Simulation summary

- bare Mo(110) slab, surface Mo atom (bonded to H and 10 Mo, and to 2 C and Mo of the adsorbate; 0.1 Å above the adsorbate-free surface's top heavy atom) beside reacted Mo(C6H6)2 (split into C12H11Mo (on Mo) and H (on Mo)), 0.89 nm⁻² coverage: r2SCAN+rVV10 (remark: other products may be lower) r(Mo-H) 2.03 Å, shortest Mo–Mo bond length 2.65 Å, upper end of the Mo–Mo bond-length range 3.36 Å, shortest Mo(surface)–C(adsorbate) bond length 2.49 Å, d$_{max}$(Mo–C) to the adsorbate 2.70 Å, distance from Mo to the bonded Mo atom of the adsorbate 3.07 Å